MnRhTe4 [P2/m] by r2SCAN+rVV10 -> volume scaling exponent of the magnetic moment 0.67, bulk modulus of elasticity 41.7 GPa
Ir3MnCa2Ge4 [P-4m2] by r2SCAN -> absolute local spin moment on Mn including SOC 3.60 μ_B
CaAg2Au4Ga [R-3m] by r2SCAN -> D(E_F) with spin-orbit interaction 0.25 per eV per atom
RuMo2Nb3 [Cmmm] by r2SCAN -> density of states at the Fermi level 0.57 per eV per atom